First-principles data

Ta₂NiIrP₂ (Pmn2₁), superlattice period 2 + 2 by HSE (remark: doubtful: it includes the strain energy of another functional's geometry) -> heat of formation -0.8 eV per atom
PbSnTeSe (Cm) by r2SCAN+rVV10 -> heat of formation -0.4 eV per atom
ordered CsZnAs₀.₅P₀.₅ (P6̄m2), superlattice period 1 + 1 by r²SCAN -> heat of formation -0.5 eV per atom
MgCoPtSi₂ (Amm2), superlattice period 2 + 2 by GGA-PBEsol -> heat of formation -0.5 eV per atom
MoFeIr₂ (P4/mmm) by r²SCAN -> heat of formation -0.1 eV per atom
TiCu₂ (P6/mmm) by LAK (remark: doubtful: it includes the strain energy of another functional's geometry) -> heat of formation 0.0 eV per atom
ordered InSeTe₀.₅S₀.₅ (Cm), superlattice period 1 + 1 by LAK (remark: doubtful: it includes the strain energy of another functional's geometry) -> heat of formation -0.5 eV per atom
Zr₆MnInBi (P6̄) by WC (remark: doubtful: it includes the strain energy of another functional's geometry) -> heat of formation -0.3 eV per atom
BaSrCaMg (P4mm), superlattice period 1 + 1 by PBEsol+D3 -> heat of formation 0.0 eV per atom
SrCaVO3 (P2/c), 2 + 2 superlattice by r²SCAN (remark: not the ground state) -> heat of formation -2.7 eV per atom
Zr₄CoRh (P4/nmm), superlattice period 2 + 2 by r²SCAN -> heat of formation -0.4 eV per atom
TiRh₄ZnCdAl (P4/mmm), superlattice period 1 + 1 by GGA-PBEsol -> heat of formation -0.7 eV per atom
ZrTaNbMoS8 (Cm), 1 + 1 superlattice by optPBE-vdW (remark: doubtful: it includes the strain energy of another functional's geometry) -> heat of formation -1.2 eV per atom
ordered Hf₀.₅Zr₀.₅B₂ (P6/mmm), superlattice period 1 + 1 by r²SCAN -> heat of formation -1.1 eV per atom
BaGaSnH (P3m1) by AM05 (remark: doubtful: it includes the strain energy of another functional's geometry) -> heat of formation -0.6 eV per atom
Sn₄SPoTe₂ (Fmm2) by PET-MAD-S 1.6 (machine-learned potential) -> heat of formation -0.3 eV per atom
MnCoSi (Pnma) by rVV10 (remark: doubtful: it includes the strain energy of another functional's geometry) -> heat of formation -0.4 eV per atom
MgCdCo2Ni2In2 (P-4m2), 1 + 1 superlattice by PET-OMat-S (machine-learned potential) -> heat of formation 0.0 eV per atom
NiIr₂Si₂ (P3̄m1) by OFR2 -> heat of formation -0.5 eV per atom
ordered RhSn₀.₅Si₀.₅S (P2₁), superlattice period 2 + 2 by SOGGA11 (remark: doubtful: it includes the strain energy of another functional's geometry) -> heat of formation -0.6 eV per atom
CdTi₂Si (R3̄m) by WC (remark: doubtful: it includes the strain energy of another functional's geometry) -> heat of formation -0.1 eV per atom
ordered LuSb₀.₅As₀.₅ (R3̄m) by PET-MAD-S 1.6 (machine-learned potential) -> heat of formation -1.5 eV per atom
ordered Ba₀.₅Sr₀.₅MgPH (P3m1), superlattice period 2 + 2 by PET-OMat-S (machine-learned potential) -> heat of formation -0.8 eV per atom
D022 NbAl₃ (I4/mmm) by RPA@r2SCAN -> heat of formation -0.5 eV per atom